Computed values

Calculations on anion-site P-doped (2.08%) layered hexagonal Al<sub>0.75</sub>Sc<sub>0.25</sub>N, constrained flat (cell and ions relaxed to zero stress, single Al<sub>36</sub>Sc<sub>12</sub>PN<sub>47</sub> SQS cell) with HSE06 on r2SCAN+rVV10 geometries (remark: not checked against measurements) yield a highest filled level relative to the wurtzite phase's (aligned at the anions) of 1.15 eV and a lowest empty level relative to the wurtzite phase's (aligned at the anions) of -0.23 eV.
With HSE06 on r2SCAN+rVV10 geometries, we obtain for ZB Al<sub>0.75</sub>Sc<sub>0.25</sub>N containing 2.08% magnesium and 2.08% zirconium (cation basis) (cell and ions relaxed to zero stress, single Al<sub>34</sub>Sc<sub>12</sub>ZrMgN<sub>48</sub> SQS cell) (remark: not checked against measurements) a highest filled level relative to the wurtzite phase's (aligned at the anions) of 0.03 eV and a lowest empty level relative to the wurtzite phase's (aligned at the anions) of -0.93 eV.
With HSE06 on r2SCAN+rVV10 geometries, we obtain for (Li, Ti)-codoped AlN in the rocksalt structure (2.08% and 4.17% of cation sites, respectively) (cell and ions relaxed to zero stress, single Al<sub>45</sub>Ti<sub>2</sub>LiN<sub>48</sub> SQS cell) (remark: not checked against measurements) a highest filled level relative to the wurtzite phase's (aligned at the anions) of 0.17 eV and a lowest empty level relative to the wurtzite phase's (aligned at the anions) of -1.17 eV.
With HSE06 on r2SCAN+rVV10 geometries, we obtain for (Zn, Hf)-codoped Al<sub>0.75</sub>Sc<sub>0.25</sub>N in the rocksalt structure (4.17% and 4.17% of cation sites, respectively) (cell and ions relaxed to zero stress, single Al<sub>32</sub>Sc<sub>12</sub>Hf<sub>2</sub>Zn<sub>2</sub>N<sub>48</sub> SQS cell) (remark: not checked against measurements) a highest filled level relative to the wurtzite phase's (aligned at the anions) of 0.76 eV and a lowest empty level relative to the wurtzite phase's (aligned at the anions) of -0.62 eV.
With HSE06 on r2SCAN+rVV10 geometries, we obtain for (Li, Al)-codoped ZnO in the rocksalt structure (4.17% and 4.17% of cation sites, respectively) (cell and ions relaxed to zero stress, single Zn<sub>44</sub>Li<sub>2</sub>Al<sub>2</sub>O<sub>48</sub> SQS cell) (remark: not checked against measurements) a highest filled level relative to the wurtzite phase's (aligned at the anions) of -0.03 eV and a lowest empty level relative to the wurtzite phase's (aligned at the anions) of 0.29 eV.
Calculations on Na/Y co-substituted ZnO in the layered hexagonal phase, kept flat, with cation-site fractions of 16.7% and 16.7%, respectively (cell and ions relaxed to zero stress, single Zn<sub>32</sub>Na<sub>8</sub>Y<sub>8</sub>O<sub>48</sub> SQS cell) with HSE06 on r2SCAN+rVV10 geometries (remark: not checked against measurements) yield a highest filled level relative to the wurtzite phase's (aligned at the anions) of -0.19 eV and a lowest empty level relative to the wurtzite phase's (aligned at the anions) of 0.07 eV.
With HSE06 on r2SCAN+rVV10 geometries, we obtain for Ti/C co-doped AlN (2.08% Ti on metal sites, 2.08% C on anion sites) constrained to the flat-layered hexagonal geometry (cell and ions relaxed to zero stress, single Al<sub>47</sub>TiCN<sub>47</sub> SQS cell) (remark: not checked against measurements) a highest filled level relative to the wurtzite phase's (aligned at the anions) of 1.01 eV and a lowest empty level relative to the wurtzite phase's (aligned at the anions) of -0.31 eV.
Calculations on Be/Ge co-substituted GaN in the layered hexagonal phase, kept flat, with cation-site fractions of 12.5% and 12.5%, respectively (cell and ions relaxed to zero stress, single Ga<sub>36</sub>Be<sub>6</sub>Ge<sub>6</sub>N<sub>48</sub> SQS cell) with HSE06 on r2SCAN+rVV10 geometries (remark: not checked against measurements) yield a highest filled level relative to the wurtzite phase's (aligned at the anions) of 0.66 eV and a lowest empty level relative to the wurtzite phase's (aligned at the anions) of -0.08 eV.
With HSE06 on r2SCAN+rVV10 geometries, we obtain for Mg/W co-substituted GaN in the layered hexagonal phase, kept flat, with cation-site fractions of 6.25% and 2.08%, respectively (cell and ions relaxed to zero stress, single Ga<sub>44</sub>Mg<sub>3</sub>WN<sub>48</sub> SQS cell) (remark: not checked against measurements) a highest filled level relative to the wurtzite phase's (aligned at the anions) of 0.40 eV and a lowest empty level relative to the wurtzite phase's (aligned at the anions) of 0.20 eV.
Calculations on ZB GaN containing 37.5% magnesium and 12.5% tungsten (cation basis) (cell and ions relaxed to zero stress, single Ga<sub>24</sub>Mg<sub>18</sub>W<sub>6</sub>N<sub>48</sub> SQS cell) with HSE06 on r2SCAN+rVV10 geometries (remark: not checked against measurements) yield a highest filled level relative to the wurtzite phase's (aligned at the anions) of -0.16 eV and a lowest empty level relative to the wurtzite phase's (aligned at the anions) of 0.58 eV.
With HSE06 on r2SCAN+rVV10 geometries, we obtain for zinc-blende-type ZnS alloyed with Mg at a cation fraction of 25% (cell and ions relaxed to zero stress, single Zn<sub>36</sub>Mg<sub>12</sub>S<sub>48</sub> SQS cell) (remark: not checked against measurements) a highest filled level relative to the wurtzite phase's (aligned at the anions) of -0.01 eV and a lowest empty level relative to the wurtzite phase's (aligned at the anions) of -0.08 eV.
With HSE06 on r2SCAN+rVV10 geometries, we obtain for ZB GaN containing 2.08% lithium and 4.17% titanium (cation basis) (cell and ions relaxed to zero stress, single Ga<sub>45</sub>Ti<sub>2</sub>LiN<sub>48</sub> SQS cell) (remark: not checked against measurements) a highest filled level relative to the wurtzite phase's (aligned at the anions) of -0.04 eV and a lowest empty level relative to the wurtzite phase's (aligned at the anions) of -0.21 eV.
With HSE06 on r2SCAN+rVV10 geometries, we obtain for aluminum-doped zinc blende ZnO, 8.33% of cation sites, with vacancy compensation on 4.17% of cation sites (cell and ions relaxed to zero stress, single Zn<sub>42</sub>Al<sub>4</sub>O<sub>48</sub> SQS cell) (remark: not checked against measurements) a highest filled level relative to the wurtzite phase's (aligned at the anions) of 0.06 eV and a lowest empty level relative to the wurtzite phase's (aligned at the anions) of -0.12 eV.
Calculations on layered hexagonal BeO doped with 25 cat% Zn, held flat (cell and ions relaxed to zero stress, single Be<sub>36</sub>Zn<sub>12</sub>O<sub>48</sub> SQS cell) with HSE06 on r2SCAN+rVV10 geometries (remark: not checked against measurements) yield a highest filled level relative to the wurtzite phase's (aligned at the anions) of 0.20 eV and a lowest empty level relative to the wurtzite phase's (aligned at the anions) of -0.41 eV.
With HSE06 on r2SCAN+rVV10 geometries, we obtain for zinc-blende-type GaN alloyed with Nd at a cation fraction of 25% (cell and ions relaxed to zero stress, single Ga<sub>36</sub>Nd<sub>12</sub>N<sub>48</sub> SQS cell) (remark: not checked against measurements; 4f levels left out) a highest filled level relative to the wurtzite phase's (aligned at the anions) of -0.01 eV and a lowest empty level relative to the wurtzite phase's (aligned at the anions) of -0.10 eV.
With HSE06 on r2SCAN+rVV10 geometries, we obtain for zinc-blende-phase GaN alloyed with As on 4.17% of the anion sublattice (fully relaxed Ga<sub>48</sub>N<sub>46</sub>As<sub>2</sub> supercell) (remark: not checked against measurements) a highest filled level relative to the wurtzite phase's (aligned at the anions) of -0.20 eV and a lowest empty level relative to the wurtzite phase's (aligned at the anions) of -0.31 eV.
With HSE06 on r2SCAN+rVV10 geometries, we obtain for Be/Zr co-substituted GaN in the layered hexagonal phase, kept flat, with cation-site fractions of 8.33% and 8.33%, respectively (cell and ions relaxed to zero stress, single Ga<sub>40</sub>Be<sub>4</sub>Zr<sub>4</sub>N<sub>48</sub> SQS cell) (remark: not checked against measurements) a highest filled level relative to the wurtzite phase's (aligned at the anions) of 0.52 eV and a lowest empty level relative to the wurtzite phase's (aligned at the anions) of -0.05 eV.
With HSE06 on r2SCAN+rVV10 geometries, we obtain for zinc-blende-phase ZnO alloyed with S on 4.17% of the anion sublattice (fully relaxed Zn<sub>48</sub>O<sub>46</sub>S<sub>2</sub> supercell) (remark: not checked against measurements) a highest filled level relative to the wurtzite phase's (aligned at the anions) of -0.01 eV and a lowest empty level relative to the wurtzite phase's (aligned at the anions) of -0.13 eV.